DFT results

Cu4SrS3(1 0 0) slab [Cmcm, No. 63], Cu4SrS3-terminated, with Cu4SrS3 beneath, from the bulk band edges / r2SCAN meta-GGA / electron affinity: 4.0 eV
ordered Mg0.5Hg0.5S(0 1 0) slab [Cm, No. 8], MgHgS2-terminated, with MgHgS2 beneath, from the bulk band edges / r2SCAN meta-GGA / electron affinity: 4.6 eV
Ba2TeF2(0 0 1) slab [I4/mmm, No. 139], terminated by a half-occupied layer of Te, with Ba beneath, from the bulk band edges / r2SCAN+rVV10 / electron affinity: 3.3 eV
GaLi3Cs2O4(0 0 1) slab [Ibam, No. 72], terminated by a half-occupied layer of Cs, with 2 O beneath, from the bulk band edges / r2SCAN meta-GGA / electron affinity: -2.3 eV
Ba3NF3(0 0 1) slab [P21/m, No. 11], Ba-terminated, with F beneath, from the bulk band edges / r2SCAN meta-GGA / electron affinity: 1.0 eV
MgAg2GeS4(0 1 0) slab [Pmn21, No. 31], Ag2S2-terminated, with GeS beneath, from the bulk band edges / r2SCAN meta-GGA / electron affinity: 4.2 eV
Sr3Cu2O5 [Immm], (112) surface, ending in O over Cu, from the bulk band edges / r2SCAN meta-GGA / electron affinity: 4.0 eV
KB5O7(OH)2·H2O(1 0 0) slab [P21/c, No. 14], H-terminated, with O2H beneath, from the bulk band edges / HSE06 hybrid DFT / electron affinity: 0.0 eV